DFT results

Crystal & Symmetry & Functional & K$_0$ [GPa] \\
\hline
IrCo$_3$Zr$_2$ & R$\bar{3}$m & r²SCAN & 175 \\
AlMnTa & Cmcm & r²SCAN & 147 \\